[r²SCAN+D3(BJ)-ATM] orthorhombic perovskite NbKO3, biaxially strained by +1.6% in the (010) plane, cell otherwise fixed: energy relative to the unstrained cell = 7.458 meV/atom, mean in-plane stress, positive in tension = 5.529 GPa
[DFT (LDA)] Cu2GeTe3 (Imm2, No. 44), uniaxial strain ε = -2.25% along [001]: lowest optical phonon at the zone centre (negative if imaginary) = 47.96 cm⁻¹
[DFT-PBEsol] SrCu2 (Fd-3m): energy of formation = 0.1 eV per atom
[HISS] PtLa2Ge3 (Imm2, No. 44): density of states within about 0.2 eV of the Fermi level = 0.355 states/eV per atom
[MACE-MPA-0 (machine-learned potential)] Rh2BaSb (R-3m, No. 166): volume = 26 Å³ per atom
[PET-OMat-S (machine-learned potential)] BiYMg2O6 (R3, No. 146): bulk modulus = 123 GPa
[r²SCAN+rVV10] ZnLiNO4 (I-4, No. 82) (remark: doubtful): hole mass (harmonic mean over directions) = 3.370 m_e
[SCAN+rVV10] AlMo3CN (P-3m1, No. 164), in the Ti3AlCN lattice: density of states within about 0.4 eV of the Fermi level = 0.758 states/eV per atom
[DFT-PBEsol] Ag2CuC3N3S3 (Cm, No. 8): mean electronic relative permittivity = 4.196, long-wavelength refractive index (mean over directions) = 2.048
[DFT-HSE06] BaCN2 (R-3m), +0.5% biaxial strain in the (0001) plane: volume = 21 Å³ per atom
[DFT-HSE06] Ga2ScZr6P3 (C2/m, No. 12) (remark: without LO-TO splitting): top optical phonon = 432 cm⁻¹
[DFT-r2SCAN] Be4KSb3 (P4/mmm, No. 123): density = 4.174 g/cm³, mean distance to the nearest neighbour = 2.632 Å, lattice constant a = 4.056 Å, lattice constant c = 10.65 Å, mean distance from the Be site to its 9 nearest neighbours = 2.751 Å
[PET-OMat-S (machine-learned potential)] Zr5Cr (Cmmm) (remark: doubtful: it relaxed to a cell whose proportions differ from the given one's by over 8%): energy of formation = 0.1 eV per atom
[MACE-MPA-0 (machine-learned potential)] NiRh2MgC (P4/mmm, No. 123), ε_biax = -1.6% in the (110) plane: energy relative to the unstrained cell = 5.525 meV/atom, mean in-plane stress, positive in tension = -4.479 GPa
[DFT-r2SCAN] ThCs2Cl4Br2 (C2/m, No. 12): mean distance from Br to its nearest neighbour = 2.858 Å
[DFT-HSE06] Sr3Ti2SnO9 (P-3m1): calculated band gap = 4.1 eV